Computed values

ordered Mg$_{0.2}$Hg$_{0.4}$Zn$_{0.4}$S in R3m; DSH; theoretical energy band gap 2.12 eV